DFT results

1. C16Co2F24Se8 (space group P-1): HSE net moment 0.04 μB/atom
2. Fe$_2$Co$_2$Al$_7$ (space group C2/m, No. 12): BEEF-vdW net moment 0.26 μB/atom